First-principles data

α-quartz SiO2 (space group P3221), Sn on Si's site next to a vacancy of O, net spin 1 μB at charge +1 and 0 μB at charge 0 by HSE06 (remark: one charge is never the lowest (negative U); such values missed their lab check) -> structural relaxation energy of the q = +1 state from the atomic positions of the q = 0 state 1.98 eV, structural relaxation energy of the q = 0 state from the atomic positions of the q = +1 state 2.44 eV
monoclinic InGaZnO4 (space group P2/m, #10), vacancy–Si defect pair (V_O–Si_Ga), with its cations ordered, on the O site with 1 Ga + 3 In neighbours at a mean 2.15 Å, net spin 1 μB at charge +2 and 0 μB at charge +1, in a metastable form at charge +1 by HSE06 (remark: one charge is never the lowest (negative U); the pair isn't bound at some charges; such values missed their lab check) -> structural relaxation energy of the q = +2 state from the atomic positions of the q = +1 state 0.95 eV, SHR in charge state +2, from the geometry of charge state +1 44, effective vibrational quantum ħΩ at charge +2 along the generalized coordinate Q between charge states +2 and +1 17 meV, effective vibrational quantum ħΩ at charge +1 along the generalized coordinate Q between charge states +2 and +1 19 meV, emission FWHM at 0 K for hole capture in charge state +1 0.44 eV
diamond cubic Si (space group Fd-3m), interstitial W, net spin 1 μB at charge +1 and 0 μB at charge 0 by r2SCAN (remark: such values missed their lab check) -> structural relaxation energy of the q = +1 state from the atomic positions of the q = 0 state 0.07 eV, SHR in charge state +1, from the geometry of charge state 0 2.8, effective vibrational quantum ħΩ at charge +1 along the generalized coordinate Q between charge states +1 and 0 24 meV, structural relaxation energy of the q = 0 state from the atomic positions of the q = +1 state 0.07 eV, SHR in charge state 0, from the geometry of charge state +1 2.8, effective vibrational quantum ħΩ at charge 0 along the generalized coordinate Q between charge states +1 and 0 26 meV
Ge, Cu at a substitutional site, net spin 1 μB at charge -2 and 0 μB at charge -3 by r2SCAN (remark: one charge would lose its carrier to a band; such values missed their lab check) -> structural relaxation energy of the q = -2 state from the atomic positions of the q = -3 state 0.03 eV, SHR in charge state -2, from the geometry of charge state -3 2.9, effective vibrational quantum ħΩ at charge -2 along the generalized coordinate Q between charge states -2 and -3 11 meV, structural relaxation energy of the q = -3 state from the atomic positions of the q = -2 state 0.05 eV, SHR in charge state -3, from the geometry of charge state -2 3.6, effective vibrational quantum ħΩ at charge -3 along the generalized coordinate Q between charge states -2 and -3 13 meV